{"formula": "Nb9Rh26Pd9", "sg": "Cm", "xc": "DFT (PBEsol)", "E_form [eV/atom]": -0.4}
{"formula": "As2 Ca3 Cd2 Se2", "sg": "No. 166", "xc": "r2SCAN meta-GGA", "B_0 [GPa]": 53}